Calculated properties

crystal, symmetry, system, method, remark, substitution energy [eV]
BaBi3, "Pm-3m, cubic", "substitutional Si impurity at the Bi site, 1 in every 24 substituted", DFT-PBEsol, doubtful: the cell's symmetry or starting geometry may have kept it from a lower structure, 1.4